LAK on r²SCAN geometries predicts that monoclinic β-Ga₂O₃ (C2/m) with 4.17% of the Ga atoms replaced by Ta (1.6×10²¹ cm⁻³) (r2SCAN cell dimensions of the dopant-free crystal, periodic neutral dopants on 6-coordinate sites with O ligands, local point group m, spin-orbit effects excluded) (remark: the same calculation in HSE06 missed its lab check) has a band-filling shift of the absorption edge for as many electrons in the rigid bands of the dopant-free host of 1.350 eV, a Drude effective mass of the dopant-free host with as many conduction electrons, modelled with rigid bands of 0.483 m₀ and a bare plasma frequency ωp of the pristine host under rigid-band n-type doping to the same carrier density of 2.13 eV.